We ran SCAN+rVV10 on 1T-hafnium diselenide (#164) (-0.5% axial strain in the [0001] direction) and found that its strain energy per atom is 0.134 meV atom⁻¹ and its axial stress under uniaxial loading (tensile positive) is -0.185 GPa.